{"compound": "Sr2CaTi2O7", "space_group": "I4mm", "system": "+1.5% shear strain between [001] and [110]", "method": "PBE", "remark": "doubtful: the cells may differ in a second way, such as a distortion that only some of them made, so their differences needn't come from the stated change", "theoretical Eg (direct) [eV]": 2.232}
{"compound": "1T-HfSe2", "space_group": "P-3m1", "system": "at 2 GPa", "method": "PBE+D3(BJ)", "change in cell volume [%]": -4.811}
{"compound": "SrMnSn2", "space_group": "I4/mmm", "method": "r²SCAN", "remark": "not the ground state", "average volume per atom [Å³/atom]": 29.0}
{"compound": "rutile TiO2", "space_group": "P42/mnm", "system": "-2% uniaxial strain along [100]", "method": "CHGNet 0.3.0 (machine-learned potential)", "E(ε) − E(0) [meV per atom]": 1.605, "uniaxial stress (tension positive) [GPa]": -2.322}
{"compound": "Hf2CN", "space_group": "Fd-3m", "method": "PBEsol", "theoretical density [g cm⁻³]": 13.49, "average distance from each atom to its closest neighbor [angstrom]": 2.272, "lattice constant a [angstrom]": 9.104}
{"compound": "rhombohedral AlF3", "system": "lattice parameters set to GaF3 values", "method": "optB88-vdW", "arithmetic mean of the Voigt and Reuss shear moduli [GPa]": 52.65, "Young's modulus E in the Hill approximation [GPa]": 89.06, "elastic stiffness constant C11 [GPa]": 81.13, "elastic stiffness constant C12 [GPa]": -50.21, "elastic stiffness constant C13 [GPa]": 13.09}
{"compound": "WRu", "space_group": "P4/mmm", "system": "on the lattice of NbRu", "method": "r²SCAN", "density of states within about 0.2 eV of the Fermi energy [states/eV per atom]": 1.431, "mean magnitude of the group velocity on the Fermi surface [10⁵ m/s]": 4.027}
{"compound": "tetragonal ZrSiO4", "space_group": "P-42_1m, no. 113", "system": "under 2.5 GPa", "method": "PBE0@PBE", "theoretical bandgap energy [eV]": 5.51, "measured": "ZrSiO4 (amorphous) at ambient pressure: band gap 6.0 eV"}
{"compound": "rhombohedral zinc indium scandium oxide (Zn3InScO6)", "space_group": "R3m, no. 160", "method": "PBEsol", "theoretical Eg (direct) [eV]": 1.006}
{"compound": "rhombohedral Cd2PCl", "space_group": "R3m, no. 160", "system": "lattice parameters set to Cd2AsCl values", "method": "PBE+D3(BJ)", "elastic stiffness constant C44 [GPa]": 6.66, "VRH Poisson's ratio": 0.327}
{"compound": "monoclinic lead zinc selenide (PbZnSe2)", "space_group": "Cm, no. 8", "method": "LDA", "remark": "doubtful: it includes the strain energy of another functional's geometry", "formation energy per atom [eV per atom]": -0.36}
{"compound": "monoclinic titanium iridium silicide (Ti3IrSi4)", "space_group": "Pm, no. 6", "system": "-1% axial strain in the [001] direction", "method": "r²SCAN", "density of states within about 0.2 eV of the Fermi energy [states/eV per atom]": 0.476}
{"compound": "trigonal indium gallium aluminum nitride (InGaAlN3)", "space_group": "P3m1, no. 156", "system": "-1.5% biaxial strain parallel to (0001)", "method": "HSE06@PBE", "theoretical Eg (direct) [eV]": 1.785}
{"compound": "tetragonal Zr-Ag-In compound Zr2AgIn", "space_group": "P4mm, no. 99", "method": "LDA", "theoretical bandgap energy [eV]": 0.00}
{"compound": "monoclinic LuScSi2O7", "space_group": "C2, no. 5", "method": "r²SCAN", "average volume per atom [Å³/atom]": 12.0}
{"compound": "orthorhombic cobalt nickel silicide (Co2Ni3Si10)", "space_group": "Immm, no. 71", "system": "-1% biaxial strain parallel to (001)", "method": "PBEsol", "lattice constant a [angstrom]": 3.739, "unit-cell parameter b [angstrom]": 5.283, "unit-cell edge length c [angstrom]": 19.03, "theoretical density [g cm⁻³]": 5.079, "average distance from each atom to its closest neighbor [angstrom]": 2.281, "minimum first-shell coordination distance d_min of Ni [angstrom]": 2.291}
{"compound": "InCoO3", "space_group": "Pm-3m", "method": "LDA", "magnetic moment per atom [Bohr magnetons per atom]": 0.29}
{"compound": "Al3In", "space_group": "I4/mmm", "method": "LDA", "average volume per atom [Å³/atom]": 18.1}
{"compound": "hexagonal TaNbCN", "space_group": "P-6m2, no. 187", "system": "-2% biaxial strain parallel to (0001)", "method": "PBEsol", "lattice constant a [angstrom]": 2.918, "unit-cell edge length c [angstrom]": 11.49, "theoretical density [g cm⁻³]": 11.76, "average distance from each atom to its closest neighbor [angstrom]": 2.195, "minimum first-shell coordination distance d_min of Nb [angstrom]": 2.195, "distance from Nb to its farthest first-shell neighbor [angstrom]": 2.237}
{"compound": "monoclinic AgGaSSe", "space_group": "Pm, no. 6", "system": "-2.25% biaxial strain parallel to (010)", "method": "LDA", "remark": "doubtful", "density of states within about 0.2 eV of the Fermi energy [states/eV per atom]": 0.343}
{"compound": "monoclinic Ge3Si3N8", "space_group": "Pm, no. 6", "system": "+2% axial strain in the [001] direction", "method": "PBE", "remark": "doubtful", "reciprocal of the direction-averaged inverse hole effective mass [m_0]": 1.562}
{"compound": "tin magnesium oxide (Sn3MgO4)", "system": "sheet, biaxially strained in plane by -0.75%", "method": "PBEsol", "remark": "doubtful", "minimum first-shell coordination distance d_min of Sn [angstrom]": 2.178}
{"compound": "tetragonal barium nickel chromium oxide (Ba2NiCrO6)", "space_group": "P4/mmm, no. 123", "method": "CHGNet 0.3.0 (machine-learned potential)", "remark": "doubtful: it relaxed to a cell whose proportions differ from the given one's by over 8%", "arithmetic mean of the Voigt and Reuss shear moduli [GPa]": 44.33, "Young's modulus E in the Hill approximation [GPa]": 115.9, "elastic stiffness constant C11 [GPa]": 156.8, "elastic stiffness constant C12 [GPa]": 78.55, "elastic stiffness constant C13 [GPa]": 74.45, "elastic stiffness constant C33 [GPa]": 135.6}
{"compound": "Sn2SSe", "system": "sheet", "method": "LAK", "theoretical bandgap energy [eV]": 1.44}